PBEsol gives a neutral vacant Zn site (VZn) in O$_{3}$Sr$_{2}$Zn (Immm) (30-atom cell, from the pure elements) a formation energy of 3.31 eV. PBEsol predicts that the (110) surface of Pd2Ag2Al (I4/mmm) (6.1 Å film) (remark: doubtful) has a DOS near E$_{F}$ (about ±0.2 eV) of 0.285 states/eV per atom. HSE06 gives Sb substituting for Te (3-fold site) in In2Te3 (Cm) (1 in 21) (remark: doubtful: it includes the strain energy of another functional's geometry) a substitution energy E$_{sub}$ of 1.25 eV. BEEF-vdW predicts that Ni replacing Hf (NiHf) (4-fold site) in Ge$_{2}$Hf$_{3}$ (P4/mbm) (1 in 18) has a DOS near E$_{F}$ (about ±0.4 eV) of 0.657 states/eV per atom. HISS gives Ba$_{3}$IrO$_{6}$(010) (C2/m) (12.0 Å film) (remark: not the ground state) a CBM depth below vacuum of 3.12 eV. HISS+SOC gives SrTe(10$\bar{1}$0) (P6$_{3}$/mmc) (11.9 Å film) (remark: doubtful: it includes the strain energy of another functional's geometry) a surface energy γ of 0.48 J m-2. r2SCAN gives the (110) surface of MoMnAs (F-43m) (11.9 Å film) (remark: doubtful) a net magnetic moment μ of 0.23 Bohr magnetons per atom. AM05 predicts that Sn replacing As (SnAs) in AgAl$_{3}$As$_{2}$Se$_{2}$ (P$\bar{4}$m2) (1 in 8) (remark: doubtful) has a net spin magnetic moment per cell of 0.333 μ_B and a maximum atom-resolved spin moment of 0.111 μ_B. r2SCAN predicts that Hf$_{2}$MoPt (P4/mmm) has an a-axis length of 3.334 Å and a unit-cell edge length c of 6.487 Å. MACE-MPA-0 (machine-learned potential) predicts that NP$_{7}$Sn$_{4}$ (R3) has a θ$_{D}$ from elastic constants of 285.9 K. HSE06 predicts that the (001) surface of NbCuTe2 (P21/m) (6.9 Å film) has a DOS near E$_{F}$ (about ±0.2 eV) of 0.153 states/eV per atom. r2SCAN+D3(BJ)-ATM predicts that O replacing N (ON) in GeNZr$_{3}$ (Cmcm) (1 in 6) has a DOS near E$_{F}$ (about ±0.4 eV) of 0.413 states/eV per atom. PBEsol gives Sb replacing Te (SbTe) (site 2 of 2) in Ag$_{2}$Ga$_{2}$SeTe$_{3}$ (C2) (1 in 12) (remark: doubtful) a substitution energy E$_{sub}$ of 1.01 eV. LDA gives Ta replacing Cd (TaCd) in wurtz-stannite Ag$_{2}$CdS$_{4}$Si (1 in 4) (remark: doubtful) a net spin magnetic moment per cell of 0.150 μ_B and a maximum atom-resolved spin moment of 0.042 μ_B. PET-OMat-S (machine-learned potential) predicts that Ge$_{2}$SiTi$_{3}$Zr$_{3}$ (P$\bar{6}$2m) has a frequency of the lowest Γ-point optical mode (negative values denote imaginary frequencies) of 136.0 1/cm. r2SCAN predicts that Mg$_{4}$AuCu (#97) has an a-axis length of 6.485 Å and a unit-cell edge length c of 5.381 Å.